First-principles data

According to r2SCAN+rVV10, Li5Ga11Sb6SiSe9S3 (space group P1) has a ΔH_f of -0.7 eV/atom. According to r2SCAN+rVV10, MnSn3O8 (space group P21/c) has a cell volume per atom of 11 Å³ per atom. At the HSE06 hybrid DFT level, AcKTe2 (space group Fd-3m, No. 227) shows a calculated bandgap of 2.4 eV. According to G0W0 from r2SCAN, Ta3Zn2Tl3O14 (space group R-3m, No. 166) has a quasi-particle gap from single-shot GW of 1.70 eV. According to r2SCAN meta-GGA, a (001) slab of AlScMgCa2SiO8 (space group P2_1/m, No. 11) has a surface energy γ of 1.1 J/m2. At the HSE06 hybrid DFT level, AlInTl2P4 (space group I-4, No. 82) shows a calculated bandgap of 1.1 eV. According to r2SCAN+U, CsTiCl3 (space group C2/m) has a cell volume per atom of 29 Å³ per atom. At the r2SCAN+rVV10 level, TaCo20Se42 (space group P-3, No. 147) shows a calculated bandgap of 0.0 eV. According to G0W0 from r2SCAN (with r2SCAN's spin-orbit coupling added), molybdenum trioxide (MoO3) (space group Cc, No. 9) has a calculated minimum direct band gap (G0W0+SOC) of 4.35 eV and a calculated minimum direct gap minus fundamental gap from G0W0 with spin-orbit coupling of 0.13 eV. At the r2SCAN meta-GGA level, InTlF4 (space group C2/c, No. 15) shows a bulk modulus of 28 GPa. According to r2SCAN meta-GGA, Zn2CuErO4 (space group P-3m1, No. 164) has a D_calc of 6.70 g/cc and a decomposition energy ΔE_d (compound minus competing phases) of 33 meV atom⁻¹. At the HSEsol level, Cd26AgSe26At (space group Cm, No. 8) shows a ΔH_f of -0.7 eV/atom. At the HSE06 hybrid DFT level, ErCuO2 (space group I41/amd) (remark: 4f levels left out) shows a calculated minimum direct energy gap of 2.62 eV. At the GGA-PBEsol level, ordered W0.75Mo0.25C (space group P-6m2, No. 187) shows a bulk modulus of 401 GPa. According to r2SCAN meta-GGA, Al2PtIr5Sc6CsTe2 (space group P-4m2, No. 115) has a bulk modulus of 66 GPa. At the r2SCAN meta-GGA level, potassium beta-gallate (Ga11KO17) shows a cell volume per atom of 12 Å³ per atom. At the r2SCAN meta-GGA level, a (110) slab of weberite-type TaLa3O7 (space group Cmcm, No. 63) shows a surface energy γ of 1.0 J/m2. At the r2SCAN meta-GGA level, Ga4CoFe4 (space group I4/mmm, No. 139) shows a cell volume per atom of 13 Å³ per atom. At the r2SCAN meta-GGA level, KSbTe3O12·H2O (space group P1, No. 1) shows a D_calc of 4.86 g/cc and an atomisation energy per atom of 3.77 eV/atom. At the r2SCAN+rVV10 level, ThSrSbS (space group P4/nmm, No. 129) shows a calculated bandgap of 0.0 eV. According to r2SCAN+rVV10, In4SiTe3Se (space group Pa-3, No. 205) has a cell volume per atom of 30 Å³ per atom. At the DD-r2SCANH with spin-orbit coupling level, Y2LiNa2B3N6 (space group Pn-3m, No. 224) shows a calculated bandgap of 4.1 eV. At the r2SCAN meta-GGA level, a (01-12) slab of Li12Ge2S5 (space group R-3m, No. 166) shows a surface energy γ of 0.5 J/m2. According to r2SCAN meta-GGA, RhCoGe2 (space group P2_1/m, No. 11) has a bulk modulus of 158 GPa.